| Compound | Symmetry | System | Functional | Seebeck coefficient α with DOS-proportional scattering at a p-type doping level of 10²¹ cm⁻³ and 600 K [μV/K] |
|---|---|---|---|---|
| SrSiH6 | R-3m | temperature: 600, doping: 21 | scattering in proportion to the density of states in r2SCAN with spin-orbit coupling | 204 |
| Na2PtH4 | I4/mmm | temperature: 600, bands: hse06, doping: 21 | Boltzmann transport with scattering in proportion to the density of states (r2SCAN's bands fitted to HSE06's, with spin-orbit coupling) | 148 |